Hf7TiC8 (space group P4/mmm), P substituting for C (site 1 of 4), 1 in 16 by HSE06 => average DOS within approximately ±0.4 eV of the Fermi level 0.110 states/eV per atom
Pt7Cu5 (space group C2/m) by WC => average DOS within approximately ±0.4 eV of the Fermi level 0.913 states/eV per atom
Co3N (space group P6322), S substituting for N, 1 in 6 by r2SCAN => average DOS within approximately ±0.4 eV of the Fermi level 0.873 states/eV per atom, spin polarization near the Fermi level -57.35 %, net magnetic moment of the simulation cell (spin only) 21.7 μ_B, maximum spin magnetic moment on a single atom 1.365 μ_B
Sr2Au4AgZn3 (space group C222, orthorhombic) by HSE06 => average DOS within approximately ±0.4 eV of the Fermi level 0.328 states/eV per atom
PtAu15 (space group P-6m2), Zn substituting for Au (site 2 of 5), 6.67% Zn by HSE06 => average DOS within approximately ±0.4 eV of the Fermi level 0.249 states/eV per atom
V4GeSiN2 (space group P-6m2, hexagonal), v_V[0] center (site 2 of 2), supercell of 32 atoms by PBEsol => average DOS within approximately ±0.4 eV of the Fermi level 0.704 states/eV per atom
TiMo3Ge7Si (space group Pm, monoclinic), Ti_Mo[0] center (site 3 of 3), supercell of 24 atoms by HSE06 => average DOS within approximately ±0.4 eV of the Fermi level 0.345 states/eV per atom
Ta2CN (space group P-6m2, hexagonal) by r2SCAN+D3(BJ)-ATM => average DOS within approximately ±0.4 eV of the Fermi level 0.488 states/eV per atom
MgNi2P2 (space group I4/mmm, tetragonal), Mn_Ni center, 1 of 10 replaced by PBEsol => average DOS within approximately ±0.4 eV of the Fermi level 0.445 states/eV per atom
FeGa4Al (space group I4/mcm, tetragonal) by PBEsol => average DOS within approximately ±0.4 eV of the Fermi level 0.593 states/eV per atom, spin polarization near the Fermi level -19.61 %, maximum spin magnetic moment on a single atom 0.618 μ_B
CsCl-type RuAl by HISS => average DOS within approximately ±0.4 eV of the Fermi level 0.546 states/eV per atom
Zr2Sn (space group Pnma, orthorhombic), Zr_i[0] center, supercell of 24 atoms by r2SCAN => average DOS within approximately ±0.4 eV of the Fermi level 0.753 states/eV per atom
Hf3TaSe8, sheet by PBEsol => average DOS within approximately ±0.4 eV of the Fermi level 0.301 states/eV per atom
Pt5S5Se3Te2 (space group P3m1, trigonal), Pt_Se[0] center (site 2 of 3), supercell of 45 atoms by rev-vdW-DF2 => average DOS within approximately ±0.4 eV of the Fermi level 0.290 states/eV per atom
NiAu2In (space group P4/mmm, tetragonal), Ni_In[0] center, supercell of 32 atoms by LDA => average DOS within approximately ±0.4 eV of the Fermi level 0.531 states/eV per atom
VSiC2 (space group P3m1, trigonal), neutral vanadium self-interstitial, supercell of 48 atoms by r2SCAN-L => average DOS within approximately ±0.4 eV of the Fermi level 0.448 states/eV per atom
ZrTiMoCu (space group F-43m, cubic), Ti_Mo[0] center, supercell of 32 atoms by HSE06 => average DOS within approximately ±0.4 eV of the Fermi level 0.602 states/eV per atom
Y2Lu2As2SbBi (space group P2/m, monoclinic) by BEEF-vdW => average DOS within approximately ±0.4 eV of the Fermi level 0.174 states/eV per atom
Hf2Al (space group I4/mcm, tetragonal), Si_Al center, x_Si = 12.5% by r2SCAN+SOC => average DOS within approximately ±0.4 eV of the Fermi level 0.924 states/eV per atom
WVS2Se2 (space group Pm) by SOGGA => average DOS within approximately ±0.4 eV of the Fermi level 0.321 states/eV per atom, spin polarization near the Fermi level -16.48 %, maximum spin magnetic moment on a single atom 0.708 μ_B
MnGa (space group R-3m) by r2SCAN => average DOS within approximately ±0.4 eV of the Fermi level 0.584 states/eV per atom, spin polarization near the Fermi level -36.30 %, maximum spin magnetic moment on a single atom 3.365 μ_B
Hf3Ti2NbO10 (space group Cm, monoclinic), V_Hf[0] center (site 1 of 3), supercell of 48 atoms by vdW-DF2 => average DOS within approximately ±0.4 eV of the Fermi level 0.447 states/eV per atom, spin polarization near the Fermi level 8.21 %, net magnetic moment of the simulation cell (spin only) 0.877 μ_B, maximum spin magnetic moment on a single atom 0.563 μ_B
PdAg5 (space group Cmmm, orthorhombic) by r2SCAN => average DOS within approximately ±0.4 eV of the Fermi level 0.259 states/eV per atom
Zr2Pd9Cu (space group P4/mmm, tetragonal), V_Pd[0] center (site 4 of 4), supercell of 24 atoms by r2SCAN => average DOS within approximately ±0.4 eV of the Fermi level 0.545 states/eV per atom